a-Al$_3$O$_3$N, reaction Al-O + H2 → Al-H + H-O of one molecule with one Al-O bond, one 1.74 Å Al-O bond singled out for a low TS, attacked Al center bearing 3 O and 1 N, outgoing O attached to 3 Al with its other bonds 117° and 126° from the one that breaks / r²SCAN+rVV10 (remark: a learned potential made the glass; the attacked bond doesn't fully break) / zero-point correction to the transition-state energy (relative to the free gas and the empty glass): 0.13 eV
a-Hf$_2$Si$_2$O$_5$N$_2$, reaction Hf-O + NH3 → Hf-NH2 + H-O of one molecule with one Hf-O bond, at one 1.89 Å bond picked as typical, with the attacked Hf bonded to 3 O and 2 N, and the leaving O to 1 Si and 1 Hf at an angle of 157° to the bond / r²SCAN+rVV10 (remark: a learned potential made the glass; the attacked bond doesn't fully break) / zero-point correction to the transition-state energy (relative to the free gas and the empty glass): 0.06 eV / zero-point correction to the reaction energy (from the free gas and the empty glass): 0.06 eV
a-HfSiO$_4$, reaction Hf-O + CH3OH → Hf-OCH3 + H-O of one molecule with one Hf-O bond, for one representative 2.02 Å Hf–O bond, attacked Hf coordinated by 6 O, leaving O by 3 Hf, at 113° and 147° to the breaking bond / r²SCAN+rVV10 (remark: a learned potential made the glass; other bonds change too; the attacked bond doesn't fully break) / zero-point correction to the transition-state energy (relative to the free gas and the empty glass): 0.03 eV / zero-point correction to the reaction energy (from the free gas and the empty glass): 0.15 eV